Calculations on H2_ad → 2 H_ad on Mo(321) with a preadsorbed F layer of 10.8 atoms nm⁻² (cell cross-section 1.11 nm^2) with rev-vdW-DF2 yield a breaking H–H bond length in the transition state of 0.99 Å, a rigid-slab imaginary frequency at the first-order saddle point, given as a positive number of 425 1/cm, a net Bader charge of the adsorbate at the transition state of -0.24 e and a zero-point energy contribution to the forward activation barrier of -0.01 eV.